First-principles data

With r2SCAN, we obtain for Pd [I4/mmm] (remark: elastically unstable) a C11 of 165 GPa, a C12 of 202 GPa, a C13 of 174 GPa, a C33 of 209 GPa, a C44 of 81.3 GPa and a C66 of 105 GPa.

With r2SCAN, we obtain for Ca₂MgS₄Y [P2/m] a C44 of 58.8 GPa, a C55 of 55.9 GPa, a C66 of 47.5 GPa, a C15 of -11.2 GPa, a C25 of 12.2 GPa and a C35 of 1.1 GPa.

Calculations on Al₅Co₂La [Immm] with r2SCAN yield a C44 of 52.5 GPa, a C55 of 54.5 GPa and a C66 of 86.0 GPa.

With r2SCAN, we obtain for V3WMo3 [P21/m] a C46 of -15.7 GPa.

With r2SCAN, we obtain for NiPrSi₂ [Cmcm] a C44 of 93.0 GPa, a C55 of 70.1 GPa and a C66 of 88.5 GPa.

Calculations on C5H8O5Zn [P21/c] with r2SCAN+rVV10 yield a C46 of -6.7 GPa.

With r2SCAN, we obtain for Ga₃LaRh [I4mm] a C11 of 134 GPa, a C12 of 52.4 GPa, a C13 of 79.6 GPa, a C33 of 144 GPa, a C44 of 35.5 GPa and a C66 of 28.8 GPa.

Calculations on Cu₃GaSr₄ [Pmm2] with r2SCAN yield a C44 of 19.6 GPa, a C55 of 18.2 GPa and a C66 of 14.0 GPa.

With r2SCAN, we obtain for Ga₂Sn₃Sr₂ [C2/m] a C11 of 73.7 GPa, a C12 of 38.8 GPa, a C13 of 19.1 GPa, a C22 of 71.6 GPa, a C23 of 36.9 GPa and a C33 of 71.0 GPa.

Calculations on CoSn₂Sr [Cmcm] with r2SCAN yield a C11 of 119 GPa, a C12 of 26.2 GPa, a C13 of 53.2 GPa, a C22 of 70.2 GPa, a C23 of 23.8 GPa and a C33 of 101 GPa.

Calculations on C₆H₆N₄O₈ [P1̄] with r2SCAN+rVV10 yield a C44 of 14.5 GPa, a C55 of 8.8 GPa, a C66 of 13.5 GPa, a C14 of 2.3 GPa, a C15 of 2.5 GPa and a C16 of 3.8 GPa.

Calculations on N₂PtS₂ [C2/m] with r2SCAN+rVV10 (remark: elastically unstable) yield a C44 of -0.7 GPa, a C55 of 5.3 GPa, a C66 of 37.2 GPa, a C15 of 1.2 GPa, a C25 of -1.2 GPa and a C35 of -0.1 GPa.